First-principles data

- freestanding HfO₂ membrane with (010) faces and 6 cation layers, derived from the antipolar orthorhombic Pbca polymorph, indexed on a 10.0 × 5.2 × 5.0 Å cell, with 2 × (O replaced by NH) on each face per 50 Å² cell: r2SCAN on r2SCAN+rVV10 geometries (remark: not checked against measurements; the bare film is only metastable) energy change from the bare film (per O replaced by NH, taking up NH3 and giving off H2O, negative if favorable) 0.909 eV
- substrate-free ZrO₂ film 6 cation layers thick, cut parallel to the (100) plane of the non-polar Pbcn crystal, indexed on a 5.0 × 5.6 × 5.2 Å cell, with 1 H2O taken up on each face per 29 Å² cell: r2SCAN on r2SCAN+rVV10 geometries (remark: the same calculation in r2SCAN+rVV10 missed its lab check; the Pbcn crystal isn't quite a minimum; the bare film is only metastable) energy change from the bare film (per H2O taken up, negative if favorable) -2.193 eV
- substrate-free Hf₀.₅Zr₀.₅O₂ film 6 cation layers thick, cut parallel to the (100) plane of the non-polar Pbcn crystal, indexed on a 4.9 × 5.7 × 5.2 Å cell, Hf and Zr in alternate planes, with 1 × (O replaced by NH) on each face per 30 Å² cell: r2SCAN on r2SCAN+rVV10 geometries (remark: not checked against measurements; the bare film is only metastable; it may have no barrier to the lower form; only metastable) energy change from the bare film (per O replaced by NH, taking up NH3 and giving off H2O, negative if favorable) 1.167 eV